crystal & system & method & remark & log10 of the rate constant in cm³ molecule⁻¹ s⁻¹ (100 °C, high-pressure limit) & log10 of the rate constant in cm³ molecule⁻¹ s⁻¹ (200 °C, high-pressure limit) & log10 of the rate constant in cm³ molecule⁻¹ s⁻¹ (300 °C, high-pressure limit) & log10 of the rate constant in cm³ molecule⁻¹ s⁻¹ (400 °C, high-pressure limit) \\
\hline
reaction Al(N(CH₃)₂)3(g) + Si₂H₆(g) → Al(N(CH₃)₂)2(SiH₃)(g) + SiH₃N(CH₃)₂(g) & - & transition-state theory with Eckart tunneling on ωB97M-V//ωB97X-D3(BJ) & not checked against measurements & -22.9 & -21.3 & -20.2 & -19.4 \\
Nb(CH₃)₃Cl₂ + N₂H₄ → Nb(NH₂NH)(CH₃)₃Cl + HCl (gas-phase protonolysis) & - & transition-state theory with Eckart tunneling on CCSD(T)//ωB97X-D3(BJ) & the same calculation in ωB97M-V missed its lab check on rates; a lower saddle may exist; a far lower saddle may exist; another path may be far faster; its basis overbinds saddles with such heavy atoms, so the barrier is probably too low & -19.2 & -18.3 & -17.6 & -17.0 \\
vapor-phase conversion of BBr₃ and TiCl₄ into BBr₂Cl and TiBrCl₃ by exchange of ligands & - & transition-state theory with Eckart tunneling on ωB97M-V//ωB97X-D3(BJ) & not checked against measurements & -19.6 & -18.6 & -17.9 & -17.4 \\
the gas-phase protolysis HfCl2F2 + HF → HfClF3 + HCl & - & transition-state theory with Eckart tunneling on r²SCAN-D4//ωB97X-D3(BJ) & the same calculation in ωB97M-V missed its lab check on rates; overstated, as the saddle lies below the reactants & -10.1 & -10.6 & -11.0 & -11.3 \\
vapor-phase conversion of WH₂Cl₄ and SiH₄ into WH₃Cl₃ and SiH₃Cl by exchange of ligands & - & transition-state theory with Eckart tunneling on r²SCAN-D4//ωB97X-D3(BJ) & not checked against measurements; a lower saddle may exist & -19.4 & -18.2 & -17.5 & -16.9 \\
the gas-phase silylation Ti(CH3)Cl3 + SiHCl3 → Ti(SiCl3)Cl3 + CH4 & - & transition-state theory with Eckart tunneling on CCSD(T)//ωB97X-D3(BJ) & not checked against measurements; its basis overbinds saddles with such heavy atoms, so the barrier is probably too low & -32.0 & -28.5 & -26.3 & -24.7 \\
gas-phase reaction Hf(CH3O)3Cp + SiH3NHSiH3 → Hf(N(SiH3)2)(CH3O)3 + CpH & second reactant: a molecular model of an imide bridge; surface modeled: silicon nitride & transition-state theory with Eckart tunneling on r²SCAN-D4//ωB97X-D3(BJ) & not checked against measurements & -27.1 & -24.8 & -23.2 & -22.1 \\
reaction MoO₂F₂ + HN(CH₃)₂ → MoO₂(N(CH₃)₂)F + HF in the gas phase & - & transition-state theory with Eckart tunneling on ωB97M-V//ωB97X-D3(BJ) & this method missed its lab check on rates & -18.5 & -17.7 & -17.1 & -16.7 \\
the gas-phase silylation Ir(acac)3 + SiH4 → Ir(SiH3)(acac)2 + Hacac & Hacac: acetylacetone (enol), acac: acetylacetonate & transition-state theory with Eckart tunneling on r²SCAN-D4//ωB97X-D3(BJ) & not checked against measurements; part of the path wasn't followed, so the barrier may be higher & -22.3 & -20.3 & -18.9 & -17.9 \\
gas-phase ligand exchange Pt(CH3)3Cp + Al(CH3)3 → Pt(CH3)4 + Al(CH3)2Cp & - & transition-state theory with Eckart tunneling on ωB97M-V//ωB97X-D3(BJ) & not checked against measurements & -27.1 & -23.3 & -21.4 & -20.4 \\
the gas-phase protolysis Ti(CH3O)3F + CH3OH → Ti(CH3O)4 + HF & - & transition-state theory with Eckart tunneling on ωB97M-V//ωB97X-D3(BJ) & this method missed its lab check on rates & -17.9 & -17.2 & -16.7 & -16.3 \\
the gas-phase oxidative addition Rh(Me-amd)(CO)2 + SiH2Cl2 → Rh(Me-amd)(SiH2Cl)Cl(CO)2 & Me-amd: N,N'-dimethylacetamidinate & transition-state theory with Eckart tunneling on ωB97M-V//ωB97X-D3(BJ) & this method missed its lab check on rates; a lower saddle may exist; may be far slower at low pressure & -27.0 & -24.6 & -23.0 & -21.9 \\
the gas-phase protolysis WCl6 + H2O2 → W(OOH)Cl5 + HCl & - & transition-state theory with Eckart tunneling on PBE0-D3(BJ)//ωB97X-D3(BJ) (ωB97X-V for some structures) & the same calculation in ωB97M-V missed its lab check on rates & -25.0 & -22.6 & -20.9 & -19.7 \\
the gas-phase protolysis Pt(CH3)2(cod) + (CH3)2NNH2 → Pt(CH3N(CH3)NH)(CH3)(cod) + CH4 & cod: 1,5-cyclooctadiene & transition-state theory with Eckart tunneling on PBE0-D3(BJ)//ωB97X-D3(BJ) & the same calculation in ωB97M-V missed its lab check on rates & -33.3 & -29.9 & -27.6 & -25.9 \\
gas-phase silylation MgCp2 + SiH4 → Mg(SiH3)Cp + CpH & - & transition-state theory with Eckart tunneling on PW6B95-D3(BJ)//ωB97X-D3(BJ) & not checked against measurements & -32.8 & -28.4 & -25.5 & -23.4 \\
gas-phase ligand metathesis Ir(hfac)(CO)₂ + AlCl₃ → IrCl(CO)₂ + Al(hfac)Cl₂ & hfac: hexafluoroacetylacetonate & transition-state theory with Eckart tunneling on PBE0-D3(BJ)//ωB97X-D3(BJ) & not checked against measurements; overstated, as the saddle lies below the reactants & -10.1 & -11.2 & -12.1 & -12.6 \\